Computed values

With LDA, we obtain for Ag₂CdSiSe₄ (Pmn2₁) (remark: doubtful: it includes the strain energy of another functional's geometry) an E_form of -0.28 eV per atom.
Calculations on W₅Sn (Cmmm) with r2SCAN yield an E_form of 0.35 eV per atom.
With HSE06, we obtain for Li2ZnSiS2Te2 (C2) an E_form of -0.84 eV per atom.
With r2SCAN, we obtain for Ba₃HfSnO₇ (I4mm) an E_form of -3.11 eV per atom.